Computed values

Task: estimate the hybrid DFT (HSE06) result for C on Si's site near the interface of SiO2 on 4H-SiC(1-100) (2.8 Å into the 4H-SiC from interface 1, at a site bonded to 4 C) (remark: one site in one model; one charge is only metastable; not converged with the cell's size; this method missed its lab check).
Answer: (-1/-2) charge transition level above the VBM of amorphous SiO2 5.51 eV and conduction band minimum of amorphous SiO2 minus the (-1/-2) charge transition level 1.96 eV